First-principles data

| compound | symmetry | case | functional | average DOS within approximately ±0.2 eV of the Fermi level [states/eV per atom] |
|---|---|---|---|---|
| BaPd2Al5 | #71 | - | r2SCAN+SOC | 0.311 |
| TiNb10 | #12 | (001) face, 6.2 Å thick film | r²SCAN | 1.100 |